Task: estimate the HSE06 result for CuGaSiSe4 (C2, #5).
Answer: calculated band gap 2.66 eV

Task: estimate the r2SCAN result for Pb2CdSn2S5 (R-3m) (+0.5% biaxial strain in the (0001) plane).
Answer: calculated band gap 0.48 eV

Q: What does HSE06 give for LaY2B6 (R-3m, #166) (+2% biaxial strain in the (0001) plane)?
A: The calculated band gap is 0.00 eV.

Task: estimate the HSE12s result for Sr2Ca4SeTe5 (C2/m) (+2% uniaxial strain along [010]).
Answer: calculated band gap 2.30 eV

Q: What does HSE06 give for Ca3Sc3Sn2TaO14 (P321, #150) (at 6 GPa)?
A: The calculated band gap is 4.81 eV.

Experiment gives unstrained VNi2Al (Heusler, Fm-3m) a band gap of 0 eV (a metal, no gap).
Task: estimate the HISS result for VNi2Al (P4/mmm) (+2% biaxial strain in the (001) plane).
Answer: calculated band gap 0.00 eV

Measurements on SnSe (Pnma) find a band gap of 0.9 eV (Pnma, indirect).
Q: What does HSE06 give for alpha-SnSe?
A: The calculated band gap is 1.12 eV.

Q: What does LDA give for Cs2Te5 (C2/m, #12) (on the lattice of Rb2Te5)?
A: The calculated band gap is 0.36 eV.

Task: estimate the r2SCAN+D3(BJ) result for C2F6Se (P2_1/m, #11) (on the lattice of C2F6S).
Answer: calculated band gap 1.09 eV

Q: What does r2SCAN+SOC give for BaNb5O8 (P4/m, #83) (+0.75% biaxial strain in the (001) plane)?
A: The calculated band gap is 0.00 eV.

Task: estimate the SCAN0 result for BaScAgSe3 (P2_1/m, #11) (-0.8% biaxial strain in the (001) plane).
Answer: calculated band gap 2.38 eV

Q: What does HSE06 give for Fe2PtMnNi4 (P4/mmm, #123)?
A: The calculated band gap is 0.00 eV.